optB88-vdW//rev-vdW-DF2 run on (CH₃)₂NNH₂ on Ir(111) in the presence of preadsorbed acac (3.1 ligands/nm²), 1.61 nm² cell, acac: acetylacetonate (remark: the same calculation in rev-vdW-DF2 missed its lab check on clean surfaces; the layer has a lower arrangement that the search missed; the search may have missed a lower arrangement of the layer) finished: E_ads (negative if bound) = -0.56 eV
r²SCAN run on amorphous In-Ga mixed oxide with a molar In-to-Ga ratio of 1:1, O atom (bonded to 1 In and 2 Ga at 1.90 to 2.08 Å), defect-free quenched configuration #6 (remark: such values missed their lab check; a learned potential made the glass) finished: ¹⁷O C_Q = 5.07 MHz, EFG asymmetry parameter η = 0.32
r²SCAN run on silicon carbide (P6₃mc), wurtzite, uniaxial tension along [21̄1̄0], all other stress components relaxed finished: length of the most stretched Si–C bond at 12.5% tensile strain = 2.004 Å, length of the most stretched Si–C bond at 15% tensile strain = 2.031 Å, length of the most stretched Si–C bond at 17.5% tensile strain = 2.060 Å, length of the most stretched Si–C bond at 20% tensile strain = 2.089 Å, length of the most stretched Si–C bond at 22.5% tensile strain = 2.118 Å, length of the most stretched Si–C bond at 25% tensile strain = 2.147 Å
r²SCAN on HSE06 geometries run on bixbyite indium oxide, vanadium substitutional on In, charge 0, spin 1, on the In site with 6 O at a mean 2.19 Å, about C2 symmetry, nucleus: In with 6 O at 2.18 to 2.22 Å, 3.8 Å from the atom with the most spin, mean of 2 alike finished: e²Qq/h of ¹¹⁵In = 140 MHz, N↑ − N↓ in the atom's Voronoi cell = 0.001 electrons
r²SCAN+rVV10 run on MgF₂(110) facet, reaction Mg* + 2 F* + 2 THF(g) → Mg vacancy + MgF2(THF)2(g) at a top Mg atom (originally bonded to 5 F), 1.58 nm² supercell (remark: not checked against measurements) finished: overall energy of reaction per atom etched = 3.74 eV
PBEsol on rescaled r²SCAN geometries run on TiAlN₂ (titanium aluminum nitride) (I4₁/amd), C at a vacancy trap on the Ti sublattice, C next to 1 N, one Al atom moved from its own site to a site of Ti, host N displaced off the lattice sites, including the vacancy's formation, C taken from CH4 with release of H2, removed Ti referred to the pure element (remark: not checked against measurements; a site further from the vacancy may bind it more) finished: heat of solution without zero-point correction = 9.04 eV, solution energy including r2SCAN zero-point energy = 8.54 eV
DD-r²SCAN run on α-quartz SiO2 (P3221), Ge on Si's site next to a vacancy of O, net spin 1 μB at charge -1 and 0 μB at charge -2 (remark: the same atoms are lower as another defect; such barriers missed their lab check, and real ones can be far lower) finished: classical e⁻ capture barrier (CCD curve crossing, q_initial = -1) = 0.03 eV, activation barrier for capture of an electron at charge -1, Marcus model = 0.02 eV
HSE06 ΔSCF run on (110)Si/SiO₂ structure, O atom (bonded to 2 Si at 1.62 to 1.64 Å with an angle of 135°; 3.7 Å from the defect's centre; 0.2 Å into the amorphous SiO2 from the interface) at interstitial H (charge +1; 1.7 Å into the Si from the interface) in a stack (remark: atoms' shifts narrowly missed their lab check; one small model of the interface) finished: core-level shift (CLS) of O 1s from its mean binding energy inside the pristine (defect-free) amorphous SiO₂ = -0.46 eV
optB86b-vdW on r²SCAN geometries run on trimolybdenum silicide (Pm3̄n), Os diffusion via vacancies, Mo-site substitutional–vacancy pair, vacancy also on the Mo site (remark: the same calculation in r2SCAN missed its lab check; an upper bound) finished: diffusion activation energy at constant vacancy concentration = 2.39 eV
rev-vdW-DF2 run on hydroxylated (1̄11) face of monoclinic-phase HfO₂ with singly coordinated OH at 2.3 nm⁻² and bridging OH at 2.3 nm⁻², band of the O-H stretch of OH bonded to Hf (one mode per cell) at the reacting site before the step O-H* + InMe3 → O-InMe2* + CH4, 1.3 nm² surface cell (remark: such values missed their lab check in r2SCAN+rVV10) finished: harmonic normal-mode frequency = 3684 cm^-1
transition-state theory on r²SCAN+rVV10 with PBEsol's prefactor run on single Ge adatom on the Ru(101̄0) surface (remark: this method missed its lab check on barriers; the slab's magnetism may be an artefact) finished: hop frequency per pathway in the easiest direction at 25 °C = 14000 s⁻¹, hop frequency per pathway in the easiest direction at 100 °C = 960000 s⁻¹, hop frequency per pathway in the easiest direction at 250 °C = 1.1e+08 s⁻¹, hop frequency per pathway in the easiest direction at 400 °C = 1.6e+09 s⁻¹
transition-state theory on r²SCAN+rVV10 run on SnO₂ glass, reaction Sn-O + H2O → Sn-OH + H-O of one molecule with one Sn-O bond, attack at the Sn of one SnO7 unit, 2.22 Å bond taken as typical, leaving O shared by 3 Sn at 113° and 139° to this bond (remark: not checked against measurements; a learned potential made the glass; other bonds change too; the search is unsure in glasses with a metal; the attacked bond doesn't fully break; no tunnelling or back reaction) finished: log₁₀ k (k in s⁻¹, from the reactant complex, 400 °C) = 3.1, log10 of the rate in s⁻¹, normalized per bond, at the equilibrium gas loading for 1 bar and 400 °C = -10.8, log₁₀ k (k in s⁻¹, from the reactant complex, 900 °C) = 7.6, log10 of the rate in s⁻¹, normalized per bond, at the equilibrium gas loading for 1 bar and 900 °C = -4.1